Computed values

TlCuSc2Se4 in R3m, #160, element: Cu, temperature: 600, vacancies: 0 | PET-MAD, by classical dynamics (remark: an upper limit) | log10 of the Cu tracer diffusivity D* (or its upper limit) from 600 K MD simulations of the pristine crystal with a universal ML force field: -5.51 cm²/s | log10 of the Cu-ion conductivity (or its upper bound) at 600 K in the defect-free crystal from MD with a universal machine-learning potential: -1.12 S/cm
BaCu4Se3 in Cmcm, #63, element: Cu, temperature: 600, vacancies: 0 | PET-MAD, by classical dynamics | log10 of the Cu tracer diffusivity D* (or its upper limit) from 600 K MD simulations of the pristine crystal with a universal ML force field: -5.56 cm²/s | universal-potential MD activation energy Q for copper diffusion in the ideal crystal: 0.25 eV
CuTa2PS2 in P6_3mc, #186, element: Cu, temperature: 600, vacancies: 0 | PET-MAD, by classical dynamics (remark: an upper limit) | log10 of the Cu tracer diffusivity D* (or its upper limit) from 600 K MD simulations of the pristine crystal with a universal ML force field: -5.86 cm²/s
cubic double perovskite Cs2BiCuBr6, element: Cu, temperature: 600, vacancies: 0 | PET-MAD, by classical dynamics (remark: an upper limit) | log10 of the Cu tracer diffusivity D* (or its upper limit) from 600 K MD simulations of the pristine crystal with a universal ML force field: -6.22 cm²/s | log10 of the Cu-ion conductivity (or its upper bound) at 600 K in the defect-free crystal from MD with a universal machine-learning potential: -2.33 S/cm
CuInP2S6 in Cc, #9, element: Cu, temperature: 600, vacancies: 0 | PET-MAD, by classical dynamics (remark: an upper limit) | log10 of the Cu tracer diffusivity D* (or its upper limit) from 600 K MD simulations of the pristine crystal with a universal ML force field: -6.35 cm²/s | log10 of the Cu-ion conductivity (or its upper bound) at 600 K in the defect-free crystal from MD with a universal machine-learning potential: -2.21 S/cm
TlBi2CuSe4 in R3m, #160, element: Cu, temperature: 600, vacancies: 0 | PET-MAD, by classical dynamics (remark: an upper limit) | log10 of the Cu tracer diffusivity D* (or its upper limit) from 600 K MD simulations of the pristine crystal with a universal ML force field: -5.67 cm²/s | log10 of the Cu-ion conductivity (or its upper bound) at 600 K in the defect-free crystal from MD with a universal machine-learning potential: -1.54 S/cm